1. NiSn(BO3)2 (R-3): r²SCAN (remark: the magnetic order is undecided) magnetic moment 0.0 μ_B/atom
2. Y5Ru2Rh2 (I4/mmm): r2SCAN+rVV10 magnetic moment 0.0 μ_B/atom
3. trigonal Ba5Hf12N18 (No. 162): r²SCAN compression modulus 162 GPa
4. Ti3NbO6 (R3), (11-20) surface: r²SCAN surface formation energy 1.5 J/m²
5. rhombohedral PbIn32Sn8S31 (No. 146): r²SCAN compression modulus 30 GPa
6. monoclinic Cu2Ta4O11 (No. 15), (10-1) facet: r²SCAN surface formation energy 1.0 J/m²
7. BiSc4IrSb4I30 (P1), Mg on Sc's site: the study of a defect (r2SCAN+rVV10, along one configuration coordinate) acceptor-related photoluminescence bandwidth (room temperature) 0.28 eV, Huang-Rhys factor of the defect 12.6
8. rhombohedral ThMo6As2Te6 (No. 148): r²SCAN magnetic moment 0.0 μ_B/atom